DFT results

Compound & Symmetry & System & Theory & Remark & Result \\
\hline
Sc₂ZnAl & P4/mmm & +3% biaxial strain parallel to (110), zero out-of-plane strain & PBEsol & - & lowest q = 0 optical phonon frequency ν_opt (minus sign if imaginary) 139.6 cm-1 \\
MoIn₂SbO₈ & Cmmm & - & r2SCAN & not the ground state & lowest q = 0 optical phonon frequency ν_opt (minus sign if imaginary) 112.5 cm-1 \\
Li₂RaGeSe₄ & I4̄2m & biaxially strained by -1.6% in the (001) plane & HSE06 & - & lowest q = 0 optical phonon frequency ν_opt (minus sign if imaginary) 54.41 cm-1 \\
CV₂ & P3̄m1 & - & HSE06 & - & lowest q = 0 optical phonon frequency ν_opt (minus sign if imaginary) 201.5 cm-1 \\
CaAg₃Al₂ & Cmmm & - & PBEsol & - & lowest q = 0 optical phonon frequency ν_opt (minus sign if imaginary) 65.22 cm-1; EPC constant λ 0.306; electron mean free path at 300 K 12.94 nm \\
SrGa₄O₇ & C2/c & - & r2SCAN & - & lowest q = 0 optical phonon frequency ν_opt (minus sign if imaginary) 74.48 cm-1 \\
AlBNAs & Pmm2 & - & PET-MAD-S 1.6 (machine-learned potential) & - & lowest q = 0 optical phonon frequency ν_opt (minus sign if imaginary) 189.0 cm-1 \\
Mg2ScPd2 & C2/m & - & HSE12 & - & lowest q = 0 optical phonon frequency ν_opt (minus sign if imaginary) 86.65 cm-1 \\
ordered In₀.₂₅Ga₀.₇₅Sb & R3m & - & PET-OMat-S (machine-learned potential) & - & lowest q = 0 optical phonon frequency ν_opt (minus sign if imaginary) 29.17 cm-1 \\
NaIF₆ & R3̄ & - & PBEsol & - & lowest q = 0 optical phonon frequency ν_opt (minus sign if imaginary) -86.91 cm-1; mean electronic dielectric constant ε_∞ 2.460; long-wavelength refractive index n_∞ averaged over polarisation directions 1.569; linear birefringence (e-ray index minus o-ray index) 0.040 \\
β-Si₃N₄ & - & [0001]–[112̄0] shear strain: +3.38% & r2SCAN & - & lowest q = 0 optical phonon frequency ν_opt (minus sign if imaginary) 185.2 cm-1 \\
SrZn₂GaSi & I4mm & uniaxial strain ε = +2.4% along [100] & MACE-MPA-0 (machine-learned potential) & - & lowest q = 0 optical phonon frequency ν_opt (minus sign if imaginary) 52.18 cm-1 \\
Sr₂MgCrO₆ & I4/m & - & PBEsol & doubtful & lowest q = 0 optical phonon frequency ν_opt (minus sign if imaginary) 43.64 cm-1 \\
Ni2AuAg & Fm-3m & - & PBEsol & - & lowest q = 0 optical phonon frequency ν_opt (minus sign if imaginary) 138.1 cm-1 \\
AlSnTe₃ & P3̄1m & biaxially strained by -1% in the (0001) plane & r2SCAN+rVV10 & - & lowest q = 0 optical phonon frequency ν_opt (minus sign if imaginary) 30.70 cm-1 \\
Sc₂FeAuC & P4/mmm & external pressure of 4 GPa & HSE06 & - & lowest q = 0 optical phonon frequency ν_opt (minus sign if imaginary) 65.16 cm-1 \\
As3BN4 & P-43m & on the lattice of In3BN4 & r2SCAN & - & lowest q = 0 optical phonon frequency ν_opt (minus sign if imaginary) -258.1 cm-1 \\
Sc₆Sn₂SiTe₃ & C2/m & external pressure of 2 GPa & PET-OMAD-S (machine-learned potential) & - & lowest q = 0 optical phonon frequency ν_opt (minus sign if imaginary) 61.80 cm-1 \\
SrAgZn₂In & Imm2 & - & MACE-MPA-0 (machine-learned potential) & - & lowest q = 0 optical phonon frequency ν_opt (minus sign if imaginary) 62.76 cm-1 \\
Ti₃ReAu₂ & P4/mmm & - & HISS & doubtful: the run may have ended in a false, metastable or unconverged electronic or spin state & lowest q = 0 optical phonon frequency ν_opt (minus sign if imaginary) -90.25 cm-1 \\
RuIrAu₂ & I4̄m2 & - & PBEsol & - & lowest q = 0 optical phonon frequency ν_opt (minus sign if imaginary) 116.2 cm-1 \\
KAgZn₃O₄ & Cm & +2.4% biaxial strain parallel to (010), zero out-of-plane strain & PBEsol & - & lowest q = 0 optical phonon frequency ν_opt (minus sign if imaginary) -73.00 cm-1 \\
MgPd₃Au₂ & P3̄m1 & - & EAM (force field) & - & lowest q = 0 optical phonon frequency ν_opt (minus sign if imaginary) 52.13 cm-1 \\
B₄P₂NSb & P4̄m2 & - & HSE06 & - & lowest q = 0 optical phonon frequency ν_opt (minus sign if imaginary) -209.9 cm-1 \\